When the band of the symmetric C-H stretch of CH3 bonded to C (one mode per cell) at the reacting site after the step O-H* + O-Si(nPr)Cl2* → (O)2Si(nPr)Cl* + HCl (earlier: Si(nPr)Cl3 binds at O-H and loses Cl as HCl) on a-SiO₂ (4.1 OH/nm²) (1.5 nm² surface cell) is calculated with DFT-PBEsol (remark: such values missed their lab check in r2SCAN+rVV10; one small patch, and a learned potential made the glass; the product may have lower forms), the harmonic vibrational wavenumber ν̃ is 2946 cm-1.

We ran r2SCAN+rVV10 on the band of the Si-N stretch of NH2 bonded to Hf and Si (4 modes per cell) at the reacting site after the step N-H* + HfCl4 → N-HfCl3* + HCl on (0001) surface of β-Si₃N₄ bearing 6.0 NH₂ and 6.0 NH per square nanometer (1.5 nm² surface cell) (remark: such values missed their lab check in r2SCAN+rVV10; the product may have lower forms) and found that its intensity-weighted average harmonic wavenumber is 803 cm-1 and its harmonic vibrational frequency upon H-to-D isotopic substitution is 785 cm-1.